compound	symmetry	system	method	remark	result
a single Co adatom on Ta(110) with Zr in a quarter of its top layer	-	-	GGA-PBEsol	not checked against measurements; functionals disagree on its spin; the added element's arrangement is assumed	surface migration energy by the hopping mechanism, easiest direction 1.086 eV
H₂ adsorbed on Ru(0001) with a precoverage of 9.8 NH nm⁻²	-	A = 1.02 nm²	optB88-vdW//rev-vdW-DF2	the same calculation in rev-vdW-DF2 missed its lab check on clean surfaces; it may split as it lands; it binds differently on the clean surface	E_ads − E_ads(clean surface), positive if weaker 0.32 eV
ZnMgO₂	Pmc2₁, #26	copper-on-magnesium substitution, alloy with an ordered atomic arrangement	DD-RSH-CAM	less sure for a partly filled d or f shell; the host's gap may be too wide; this method missed its lab check	E(3+/+) - E_VBM 1.07 eV; E_CBM - E(3+/+) 4.67 eV; E(+/0) - E_VBM 1.35 eV; E_CBM - E(+/0) 4.38 eV
rutile SnO₂	P4₂/mnm, #136	zinc-on-tin substitution, charge 0, spin 1, about C2v symmetry, nucleus: Sn with 6 O at 2.01 to 2.14 Å, 2.14 Å from the atom with the most spin, mean of 2 alike	HSE	a lower, rearranged state exists; the isotropic part lacks core polarization	Fermi contact term of the ¹¹⁹Sn hyperfine interaction 76.2 MHz; axial component b of the tin-119 hyperfine tensor (A∥ = A_iso + 2b) 2.85 MHz
F-43m BAs host with silicon incorporated at 1.56% of the arsenic lattice positions (5.7×10²⁰ cm⁻³)	-	periodic neutral impurities, r2SCAN lattice of the undoped host, spin-orbit coupling neglected	LAK on r²SCAN geometries	the same calculation in HSE06 missed its lab check	m*_opt (holes) 0.345 mₑ; unscreened plasma frequency 1.51 eV
non-crystalline In–Ga–Zn oxide with [In]:[Ga]:[Zn] = 1:3:6	-	nearest metal to an H on metal at interstitial H (charge -1)	LAK ΔSCF on r²SCAN geometries	not checked against measurements; a learned potential made the glass; some sites include a lasting rearrangement of the glass; most sites probably have a lower form	intersite spread in the chemical shift of the Ga 2p photoelectron binding energy (1σ, restricted to the 8 sites where that atom is Ga) 0.24 eV; intersite spread in the chemical shift of the Zn 2p photoelectron binding energy (1σ, restricted to the 23 sites where that atom is Zn) 0.30 eV
thermal ALD of molybdenum on Mo(110) with Mo(C₆H₆)₂ as the precursor and 1,3-cyclohexadiene as the co-reactant	-	doses: 10 Pa for 2 s then 100 Pa for 10 s, with 5 s purges, chd: 1,3-cyclohexadiene	a mean-field microkinetic model on optB88-vdW//rev-vdW-DF2 (worse than guessing on published processes)	this model missed its lab check; the model has no sink for the precursor's carbon, so any that stays limits growth; no growth of Mo, with solid Mo2C favoured; that may be false, as this functional puts deposition too far uphill; the lack of growth may be false, as a ligand can't leave in the model	net areal density of Mo atoms added per cycle at 100 °C 0.0090 atoms/nm²
NiAl	Pm-3m	Si migration by the vacancy mechanism, starting from Si on Ni's site and a vacancy of Ni, whose lowest pair has Si moved to Al's site	RPBE on r²SCAN geometries	not checked against measurements; an upper bound; activation energies built on it missed their lab check	activation energy for migration in three dimensions 1.83 eV; maximum saddle-point energy of the dopant-moving jumps, with the lowest dopant–vacancy pair as zero 0.92 eV
reconstructed bare m-HfO₂ (001), with O swapped for 2 F at 5.7 nm⁻²	-	recoil ejection of HfF from the surface, kick away from the surface along its normal, on HfF as a whole, 3 Hf-O and 3 Hf-F anchoring bonds, Hf 1.69 Å below the topmost atom, 1.06 nm² cell, 0 K	r²SCAN molecular dynamics	not checked against measurements; may be off, as the trajectory didn't conserve energy well	residual outward E_trans of escaped HfF₄ (est., E_recoil = 12.41 eV) 0.26 eV
AlTiN₂	I4₁/amd, #141	boron at an interstitial site, minimum-energy position, 3 N and 1 Al around B, α-B (rhombohedral) as the reservoir	PBEsol on rescaled r²SCAN geometries	not checked against measurements	energy of solution ΔE_sol (ZPE not included) 5.16 eV
single Cl atom inserted into amorphous TiSi	-	single periodic cell, energetically preferred site, surrounded by Ti at 2.40, 2.43, 2.44, 2.51, 2.70 Å	r²SCAN	a most stable site has a host atom moved to another place, and a lower one may have been missed; a learned potential made the glass	Bader atomic charge q(Cl) -0.90 e; approximate partial atomic volume of chlorine 17.4 Å^3; maximum host-atom displacement (Si atom) 1.95 angstrom
zinc blende GaAs	-	chlorine-on-arsenic substitution, charge 0, C2v symmetry, atom: the defect's Cl, with 4 Ga as neighbours	r²SCAN	-	single-atom spring constant k_max along the stiffest direction with all other atoms clamped 5.46 eV/Å²; on-site IFC (intermediate axis, other atoms fixed) 3.90 eV/Å²; self-force constant along the softest principal axis with the rest of the lattice frozen 0.91 eV/Å²
atomic H on Al–Co-terminated CoAl(110) in the presence of 13.2 adsorbed Al per nm²	-	A = 0.91 nm²	RPBE//rev-vdW-DF2	the same calculation in rev-vdW-DF2 missed its lab check on clean surfaces; the surface itself rearranges	ΔE_f (vs. H₂(g)) -0.31 eV; E_ads − E_ads(clean surface), positive if weaker 0.29 eV
VSi₂	P6₂22, #180	chemical (antisite) disorder, degree of long-range order 0.76 on a scale from 0 (random) to 1 (ordered), ferromagnetic initial guess	GGA-PBEsol	-	approx. V share of PDOS(E_F) 89 %; approx. Si share of PDOS(E_F) 11 %
HfN	Fm-3m, #225	sheared along [11-2] on (111), cell otherwise free to relax	r²SCAN	-	d(Hf–N) of the most stretched bond at shear strain γ = 0% 2.261 angstrom; d(Hf–N) of the most stretched bond at shear strain γ = 1.4% 2.267 angstrom; d(Hf–N) of the most stretched bond at shear strain γ = 3.5% 2.277 angstrom; d(Hf–N) of the most stretched bond at shear strain γ = 7% 2.295 angstrom; d(Hf–N) of the most stretched bond at shear strain γ = 10.5% 2.316 angstrom; d(Hf–N) of the most stretched bond at shear strain γ = 14% 2.339 angstrom
RhSi	Pnma, #62	vacancy-mediated iridium diffusion, Ir_Si + V_Si start, lowest-energy pair with Ir on the Rh site, axes b < a < c	PBEsol on r²SCAN geometries	not checked against measurements; activation energies built on it missed their lab check	E_m along [010] 0.83 eV; upper bound on the migration barrier for three-dimensional diffusion 1.81 eV; maximum saddle-point energy of the dopant-moving jumps, with the lowest dopant–vacancy pair as zero 0.83 eV
individual Mn adatom at the Mg(0001) B-step with triangular microfacets	-	-	r²SCAN+rVV10	this method missed its lab check on metal adatoms	adatom adsorption energy at the lower step edge, referenced to the isolated atom (negative if bound) -2.258 eV
ZnInGaO4	R3m	Si on O's site, ordered model, (1 Zn + 3 In)-coordinated O site, charge +4, Si relaxed off the site, like an interstitial beside a vacancy, no free-carrier scattering, 1e20 defects/cm³, averaged over directions	r²SCAN + T-matrix and Boltzmann transport	this method missed its lab check on dopants that give free carriers; the defect's scattering is probably a little low; the real, disordered material conducts heat much less well; rough, as an atom is too loosely held to be harmonic	lattice thermal conductivity at room temperature with defect scattering from force-constant changes only 11.4 W/(m·K)
(111)-oriented TiN with one NH on every N site of the next growth layer	-	Ti atom (in C7H13N2Ti; bonded to 2 N and 5 C, and to N of the surface) of the adsorbed product of the step N-Ti(C5H5)(NMe2)2* + NH3 → N-Ti(C5H5)(NH2)(NMe2)* + HNMe2 (earlier: TiCp(NMe2)3 binds at N-H and loses NMe2 as HNMe2), 1.08 nm⁻² coverage	PBEsol ΔSCF on r²SCAN+rVV10 geometries	its lab check passed, but had no case like this; an idealized termination; its calibration, in a metal, may not carry over; the product may have lower forms; less sure for a transition metal in a compound	BE(Ti 2p3/2) relative to the Fermi edge with single-line experimental calibration 455.61 eV
Al vacancy near the interface of SiO₂ on the polar faces of Al₀.₂₅Ga₀.₇₅N	-	5.8 Å from interface 1 toward the Al₀.₂₅Ga₀.₇₅N bulk, metal-polar (0001) Al₀.₂₅Ga₀.₇₅N/SiO₂ boundary, bonds to 4 N	r²SCAN	one site in one model; the defect moves or rebonds away from this site; not converged with the cell's size; an unsure charge correction; the same calculation in HSE06 missed its lab check	disproportionation energy U_eff for 2 D^q → D^(q+1) + D^(q−1), q = +3 0.92 eV
the aqueous oxidation of the Si-Ge bond of SiH(GeH3)2-GeH3 (a cluster model of SiGe) by H2O2 with HCl	-	3 further explicit waters, etchant at 1 mol/L, its parts already together, one-step oxidation	ωB97M-V/C-PCM//B3LYP-D4	this method missed its lab check; ωB97M-V's barriers for Ge and SiGe are far above those from measured etch rates	ΔG‡ at 25 °C (maximum rise in G from the reactants or any prior minimum) 151.2 kJ mol⁻¹; log10 k (Eyring, per bond, k in s⁻¹, 25 °C, 1 M preassociated etchant) -13.7
amorphous In-Ga-Zn oxide (In:Ga:Zn = 3:1:1)	-	O atom (bonded to 4 In; 2.95 Å from the defect) at an O vacancy with one H 3.4 Å away (charge -1; as H on metal; the missing O was bonded to 2 In, 1 Ga and 1 Zn; the metals nearest to the vacant site are In at 1.9 Å, In at 1.9 Å, In at 2.5 Å, Zn at 2.5 Å and Ga at 3.3 Å)	r²SCAN	not checked against measurements; a learned potential made the glass; metals trap two of the electrons, and in HSE06 such forms are almost never as stable as charge +1; without the cell's charged background, about 0.2 eV higher per unit of positive charge; with the core hole its sign may differ	initial-state O 1s core-level shift (CLS) from the mean O binding energy in the defect-free film 0.54 eV; O 1s binding energy shift without final-state effects, relative to the same atom in the absence of the defect 0.04 eV
a C dangling bond (backed by three C) near the interface of SiO2 on diamond(111)	-	0.7 Å into the diamond from interface 2, total charge 0, reaction: C• + H2 → C-H + H	r²SCAN+rVV10	one path at one site in one model; not checked against measurements	forward energy barrier 0.44 eV; backward barrier 0.43 eV; reaction energy, ΔE 0.01 eV
a single Mn adatom at a close-packed step of V(110)	-	-	transition-state theory on PBEsol	the same calculation in r2SCAN+rVV10 missed its lab check on barriers; a lower route may have been missed; the program warned about an electronic state; functionals disagree on its spin	jump rate per path over the step edge to the lower terrace at 25 °C 3.2e-08 s⁻¹; jump rate per path over the step edge to the lower terrace at 100 °C 0.00045 s⁻¹; jump rate per path over the step edge to the lower terrace at 250 °C 23 s⁻¹; jump rate per path over the step edge to the lower terrace at 400 °C 9700 s⁻¹